Computed values

crystal; space group; case; method; remark; maximum zone-center phonon frequency (no LO-TO splitting) [cm-1]
Ag4SrSb2; R-3m, #166; on the lattice of Ag4SrAs2; PET-OMat-S (machine-learned potential); without LO-TO splitting; 173
Cu3Ag; I4/mmm, #139; on the lattice of Cu3In; r2SCAN meta-GGA; without LO-TO splitting; 193
TaFePtPd; I-4m2, #119; +2% biaxial strain in the (001) plane; r2SCAN meta-GGA; without LO-TO splitting; 185
AuSiP2; P-4m2, #115; -; DFT (PBEsol); without LO-TO splitting; 482